Calculated properties

Within DFT-r2SCAN, Ti substituted at Al sites of the NiAl/bcc Ta (110)/(110) coincidence interface (most stable site, one solute atom per 0.70 nm², matched at 2:3 surface cells, rotated by 0°, Ta strained by 0.1% and 0.1%) (remark: an idealized interface, with no sites tried inside the Ta) is found to have a shortest Ti-Ni distance from the solute of 2.47 Å, a shortest Ti-Al distance from the solute of 2.86 Å, a Bader charge of the Ti solute of 1.40 e and a Voronoi volume of the Ti solute of 11.9 Å³.